Calculated properties

Formula  Symmetry  System  Method  Remark  Result
Sr2Ca2In2N(1 1 0) surface  I41/amd  film 5.5 angstroms in thickness  r2SCAN+D3(BJ)-ATM  -  vacuum work function 2.76 eV
CuGe2As3  Cc  substitutional Si impurity at the Ge site (site 1 of 2), on 1 of 12 sublattice sites  HSE06 hybrid DFT  doubtful: the cell isn't fully relaxed  substitution energy -0.13 eV
Hf8Ni4As3P  Cm  -  HSE06 hybrid DFT  -  theoretical E_g 0.00 eV
Hf2N2Se  Immm  -  MS2  doubtful  CBM effective mass 0.43 m_e